First-principles data

Mg₄Ir₁₀CoNiB₄ in P4/m, #83, -2.4% biaxial strain in the (001) plane | DFT (r2SCAN) | magnetic moment: 0.21 μ_B/atom